Q: What does HSE give for MgCdSn2P2As2 (P1)?
A: The mean interatomic distance between cadmium and its 4 nearest neighbouring atoms is 2.624 Å.

Task: estimate the HSE result for Zn₃Cd₂S₃Te₂ (Cm).
Answer: mean interatomic distance between cadmium and its 4 nearest neighbouring atoms 2.672 Å

Q: What does HSE give for HgCdMg₃SeTe₄ (Cm)?
A: The mean interatomic distance between cadmium and its 4 nearest neighbouring atoms is 2.830 Å and the mean interatomic distance between magnesium and its 4 nearest neighbouring atoms is 2.758 Å.

Task: estimate the r²SCAN result for MgCd3Se4 (Cm).
Answer: mean interatomic distance between cadmium and its 4 nearest neighbouring atoms 2.655 Å and mean interatomic distance between magnesium and its 4 nearest neighbouring atoms 2.584 Å

Q: What does r²SCAN give for Zn2CdO3 (Cmc21)?
A: The mean interatomic distance between cadmium and its 4 nearest neighbouring atoms is 2.208 Å.

Q: What does GGA-PBEsol give for CdZn₃Mg₂Se₄Te₂ (P1)?
A: The mean interatomic distance between cadmium and its 4 nearest neighbouring atoms is 2.672 Å.

Task: estimate the GGA-PBEsol result for Cd₃ZnMg₂Se₆ (P1).
Answer: mean interatomic distance between cadmium and its 4 nearest neighbouring atoms 2.631 Å

Q: What does r²SCAN give for Cd₂ZnMg₂O₅ (Imm2)?
A: The mean interatomic distance between cadmium and its 4 nearest neighbouring atoms is 2.192 Å.